DFT-r2SCAN gives a V_Te center in zinc-blende CdTe (F-43m, #216) (charge +2, atom: Te with 4 Cd at 2.76 to 2.88 Å, 4.7 Å from the defect) a Bader charge of Te (ground state) of -0.58 e and a change in the Bader charge of Te (from the perfect crystal) of 0.02 e.

DFT-r2SCAN gives Mg on Ga's site next to Te on As's site in zinc-blende GaAs (F-43m) (charge 0, atom: Te with 3 Ga at 2.65 Å and 1 Mg at 2.75 Å, part of the defect) a Bader charge of Te (ground state) of -0.69 e.